CuAs₂O₆ (No. 162)
functional: DFT-PBEsol
mean atomic volume: 10 A^3/atom

AuPt₃Fe₄ (No. 123)
functional: DFT-PBE
mean atomic volume: 14 A^3/atom

NbCsI₃ (No. 194)
functional: DFT-PBE
mean atomic volume: 41 A^3/atom

PtCa₂Li (No. 225)
functional: DFT-PBE
mean atomic volume: 23 A^3/atom

CrOF₃ (No. 136)
functional: r2SCAN+rVV10
mean atomic volume: 11 A^3/atom

TaBaO₂N (No. 26)
functional: DFT-PBE
mean atomic volume: 14 A^3/atom

KH₃C₂O₆ (No. 148)
functional: r2SCAN+rVV10
mean atomic volume: 11 A^3/atom

SnNb₄B₄ (No. 71)
functional: DFT-PBE
mean atomic volume: 13 A^3/atom